{"formula": "RaNbO3", "sg": "Pm-3m", "case": "(310) surface", "xc": "r2SCAN+rVV10", "WF [eV]": 2.48}
{"formula": "trigonal ditantalum nitride", "sg": "P-3m1", "case": "spin-restricted", "xc": "r2SCAN", "crystal density [g/cm^3]": 15.58, "crystal binding energy relative to isolated atoms [eV/atom]": 7.81, "D(EF) [per eV per atom]": 0.374, "experiment": "Ta2N (P63/mmc): cohesive energy 7.98 eV per atom (atomization enthalpy at 298 K, thermochemical cycle); Ta2N (hexagonal): density 15.86 g/cm³"}
{"formula": "rhombohedral Ge2S3", "sg": "R-3", "xc": "optB86b-vdW", "interlayer sliding barrier [meV/Å^2]": 1.20}
{"formula": "cubic AuBaSb", "sg": "F-43m", "xc": "r2SCANh", "crystal density [g/cm^3]": 7.86, "formation energy with respect to competing phases [meV atom⁻¹]": 282}
{"formula": "rhombohedral O6WZn3", "sg": "R3", "xc": "r2SCAN+rVV10", "modulus of rigidity [GPa]": 53, "Young's modulus [GPa]": 143}
{"formula": "orthorhombic BFe2Mn", "sg": "Pnma", "case": "(110) surface plane", "xc": "r2SCAN", "WF [eV]": 4.51}
{"formula": "La6AgSb5", "sg": "I4/mmm", "xc": "r2SCAN", "remark": "the magnetic order is undecided", "max. atomic moment [Bohr magnetons]": 0.20, "saturation magnetisation μ_0M_s [T]": 0.01, "absolute spin polarisation at the Fermi level [%]": 12, "E(lowest non-FM order) − E(FM) [meV per magnetic atom]": 0.0}
{"formula": "orthorhombic CoPTi", "sg": "Pnma", "case": "(210) surface plane, spin-restricted", "xc": "r2SCAN", "WF [eV]": 4.32}
{"formula": "monoclinic Ag2Al2AuGa4Li3O12", "sg": "C2/m", "xc": "an optimally tuned hybrid with spin-orbit coupling", "calculated band gap [eV]": 3.13}
{"formula": "Fe14Ge9As", "sg": "Amm2", "xc": "a learned potential, on a structure that the potential relaxed and DFT didn't", "mean atomic volume of the structure optimised with a machine-learned potential and not with DFT [Å^3/atom]": 13.55, "energy of formation ΔEf from a machine-learned interatomic potential at the geometry optimized with that potential rather than DFT [eV/atom]": 0.105, "energy relative to competing phases from a machine-learning potential, on a geometry optimized with the potential but not with DFT [meV atom⁻¹]": 205}
{"formula": "rhombohedral CdF2H3N", "sg": "R3m", "xc": "r2SCAN+D4", "magnetization M [μ_B/atom]": 0.00}
{"formula": "triclinic Bi8InIrO48Sc6Sr16", "sg": "P-1", "xc": "r2SCANh", "magnetization M [μ_B/atom]": 0.00}
{"formula": "Rb3Li3Fe2F12", "sg": "Ia-3d", "xc": "r2SCAN+U", "ΔHf [eV/atom]": -2.93}
{"formula": "rhombohedral Al2NiO6Ti", "sg": "R3", "case": "(0001) surface plane", "xc": "r2SCAN+U", "remark": "may be polar", "surface energy σ [J/m^2]": 1.68}
{"formula": "orthorhombic Al4C4Si", "sg": "Pnnm", "xc": "r2SCAN", "crystal density [g/cm^3]": 3.05, "crystal binding energy relative to isolated atoms [eV/atom]": 5.71, "experiment": "Al4C4Si (hexagonal, P63mc): density 3.03 g/cm³"}
{"formula": "rhombohedral MnTe6Ti3", "sg": "R-3", "case": "(11-23) surface plane", "xc": "r2SCAN", "surface energy σ [J/m^2]": 0.34}
{"formula": "monoclinic GaNaO6SbY", "sg": "Pc", "xc": "r2SCAN+rVV10", "modulus of rigidity [GPa]": 86, "Young's modulus [GPa]": 221}
{"formula": "orthorhombic ordered Na0.75Li0.25DyPd6O8", "sg": "Imm2", "xc": "HSE06", "volume [Å^3/atom]": 11.7}
{"formula": "hexagonal C16CsHf8S12Ti16", "sg": "P-6m2", "xc": "r2SCAN", "magnetization M [μ_B/atom]": 0.00}
{"formula": "monoclinic AlHO4Si", "sg": "P2/m", "xc": "r2SCAN", "incompressibility [GPa]": 264}
{"formula": "trigonal CaClMgP", "sg": "P-3m1", "case": "(0001) surface plane", "xc": "r2SCAN", "surface energy σ [J/m^2]": 0.02}
{"formula": "monoclinic MnO8Sn3", "sg": "P2_1/c", "xc": "r2SCAN+rVV10", "crystal density [g/cm^3]": 6.62, "formation energy with respect to competing phases [meV atom⁻¹]": 39, "crystal binding energy relative to isolated atoms [eV/atom]": 5.00}
{"formula": "Ga2AlN3", "sg": "Imm2", "xc": "r2SCAN", "magnetization M [μ_B/atom]": 0.00}
{"formula": "orthorhombic B2LuNi3", "sg": "Cmmm", "case": "(101) surface plane, spin-restricted", "xc": "r2SCAN", "surface energy σ [J/m^2]": 2.10}